Simulation summary

tetragonal tin monoxide, complex formed by F incorporated on the O sublattice and a Sn vacancy, charge state -1 / r²SCAN (remark: such values missed their lab check) / initial-state O 1s BE shift vs. the perfect crystal (avg. of 2 atoms, 2.4 Å from defect center): -0.72 eV / initial-state O 1s core-level shift ΔE_B with respect to the perfect crystal for the atom at 3.1 Å from the defect centre: -0.80 eV / initial-state O 1s BE shift vs. the perfect crystal (avg. of 2 atoms, 3.4 Å from defect center): -0.17 eV / initial-state O 1s BE shift vs. the perfect crystal (avg. of 2 atoms, 5.2 Å from defect center): -0.37 eV
hexagonal lanthanum oxide in P-3m1, #164, complex formed by Al incorporated on the La sublattice and an O vacancy, q = +1, 6-fold coordinated O site, C1 symmetry (nearly Cs) / HSE06 at r2SCAN's lattice / ⟨d(Al–O)⟩ over 4 O neighbors of the defect Al: 1.802 Å
diamond cubic silicon, complex formed by Sb on a lattice site and interstitial Si, net moment 0 μB in the +1 state and 1 μB in the 0 state, metastable atomic configuration in the +1 and 0 states / HISS (remark: such values missed their lab check) / vertical transition energy for radiative electron capture, initial charge state +1: 0.21 eV / E_abs for electron photoemission to the conduction band from q = 0 (vertical): 0.36 eV / vertical PL energy, valence band hole captured by the defect at q = 0: 1.05 eV / vertical excitation energy from the VBM to the defect level, initial charge state +1: 1.20 eV
IGZO in P2/m, #10, Au incorporated on the Ga sublattice, Ga and Zn ordered in rows, charge -1, spin 1/2, about Cs symmetry, nucleus: Ga with 5 O at 1.91 to 1.97 Å, 3.12 Å from the atom with the most spin / r2SCAN on HSE06 geometries (remark: the isotropic part lacks core polarization; in a test radical the isotropic part was over 25% off the all-electron value) / Fermi contact term for ⁶⁹Ga: -26.0 MHz / dipolar hyperfine coupling T(⁶⁹Ga) (A∥ = A_iso + 2T): 0.62 MHz
interstitial Ni in amorphous Ni₅₀Ta₅₀, inserted into the largest voids, then relaxed, average over sites / RPBE on r2SCAN geometries (remark: not checked against measurements; a learned potential made the glass; other atoms move most in some hops) / E_sol at the TS of the minimum-barrier hop (vs. bulk Ni): 1.21 eV
purple plague in Fm-3m, #225, Ru incorporated on the Al sublattice, chemical potentials bounded by the elemental phases or spontaneous vacancy formation, competing compounds not considered / r²SCAN (remark: not checked against measurements) / defect formation energy of dissolved Ru, Au-rich chemical potentials, bulk Ru reference: 1.48 eV / defect formation energy of dissolved Ru, Al-rich chemical potentials, bulk Ru reference: 2.20 eV
O-precovered W(110) (θ_O = 0.5 ML, 2×1, threefold hollows) after Cl adsorption to a coverage of 3.5 nm⁻², reaction HCl(g) → Cl(surface) + 1/2 H2(g), 1.13 nm² slab cell / rev-vdW-DF2//r2SCAN+rVV10 (remark: r2SCAN+rVV10 missed its lab check) / avg. reaction energy, zero to current coverage: -1.51 eV
CuZn in Pm-3m, in shear on (110) along [1-11], other stresses relaxed / r²SCAN / minimum eigenvalue of the acoustic tensor at 5.2% shear strain: 4.2 GPa
interstitial O in amorphous In-Ga-Zn oxide (In:Ga:Zn = 1:1:2), at a site where it rests at charge 0 as a peroxide ion, with O bonded to Ga at 1.93 Å, Zn at 2.04 Å, and O bonded to Ga at 1.89 Å, Zn at 1.97 Å / r²SCAN (remark: a learned potential made the glass; not checked against measurements, and a related check on crystals missed; a single hole may be bound too weakly; one site in one model) / (1-/2-) thermodynamic transition level below the conduction band edge: 0.84 eV / (1-/2-) thermodynamic transition level above the valence band edge: 0.48 eV
vitreous TiSi₂O₆, one CO molecule, at one cell's bottleneck, in a ring of 3 Ti, 4 Si and 7 O atoms, centred 1.93 Å from the nearest atom of the undisturbed glass, closest contact C to O 2.40 Å, at the transition state / r2SCAN+rVV10 (remark: a learned potential made the glass) / largest harmonic wavenumber of the guest species with the host immobilized: 2160 1/cm / rigid-host harmonic frequency ω of guest mode 2 (in descending order of frequency): 290 1/cm / harmonic vibrational frequency of the guest's 3rd highest mode with the glass atoms frozen: 250 1/cm / 4th highest guest harmonic frequency in the frozen-host approximation: 140 1/cm / 5th highest guest harmonic frequency in the frozen-host approximation: 90 1/cm
AlOs in Pm-3m, #221, Ir incorporated on the Os sublattice, chemical potentials bounded by the elemental phases or spontaneous vacancy formation, competing compounds not considered / RPBE on r2SCAN geometries (remark: not checked against measurements) / defect formation energy of dissolved Ir, Os-rich chemical potentials, bulk Ir reference: -1.23 eV / defect formation energy of dissolved Ir, Al-rich chemical potentials, bulk Ir reference: -1.95 eV
clean Al(111) + 1.2 Br/nm², recoil ejection of AlBr from the surface, individual trajectory after a 2.963 eV surface-normal kick toward the vacuum on AlBr as a whole, linked to the slab by 6 Al–Al bonds, its Al located 2.37 Å below the uppermost atom, 0.83 nm² cell at 0 K / r2SCAN molecular dynamics / largest displacement of any substrate atom when the AlBr fragment breaks free of the surface: 0.25 Å
AlN in the flat-layer P6_3/mmc-type hexagonal structure (planarity imposed), with Ca on 16.7% and Zr on 16.7% of cation sites, wz (0001) in-plane lattice, ε_∥ = +3%, 1 SQS, Al₃₂Ca₈Zr₈N₄₈ / r2SCAN+rVV10 (remark: not checked against measurements) / a: 3.405 Å / unit-cell edge c: 4.517 Å
a-In-Zn-O (cation ratio In:Zn = 1:5), H atom (neighbours Zn at 1.58 Å (which has 3 O), Zn at 1.81 Å (4 O), Zn at 2.16 Å (4 O); nearest O at 2.40 and 2.67 Å) at interstitial H (charge -1; as H on metal; nearest metals Zn at 1.6 Å, Zn at 1.8 Å, Zn at 2.2 Å, Zn at 3.3 Å and Zn at 3.3 Å) / LAK on r2SCAN geometries (remark: such values missed their lab check, which had only other elements; a learned potential made the glass; usually not the lowest form at this charge; includes a lasting rearrangement of the glass) / ²H QCC (C_Q): 0.060 MHz / electric field gradient asymmetry parameter: 0.58
N-vacancy–2H complex near the interface of a Si₃N₄ overlayer on the polar Al₀.₂₅Ga₀.₇₅N faces, 1.2 Å into a-Si₃N₄ from interface 1, where Si₃N₄ meets the metal-polar (0001) face of Al₀.₂₅Ga₀.₇₅N / TASK (remark: one site in one model; a metastable level in HSE06; the same calculation in HSE06 missed its lab check) / 0/-1 CTL relative to the Al₀.₂₅Ga₀.₇₅N VBM: 2.54 eV
a-In-Zn-O (cation ratio In:Zn = 1:1), O atom (bonded to 2 In and 2 Zn; 3.84 Å from the defect) (the higher in coupling of 2 such) at an O vacancy holding two H (charge +2; as one H on metal and a hydroxyl; the missing O was bonded to 3 In; nearest metals In at 1.9 Å, In at 2.3 Å, In at 2.7 Å, Zn at 3.3 Å and Zn at 3.4 Å) / LAK on r2SCAN geometries (remark: such values missed their lab check; a learned potential made the glass; includes a lasting rearrangement of the glass) / ¹⁷O quadrupole coupling C_Q (eQV_zz/h): 2.82 MHz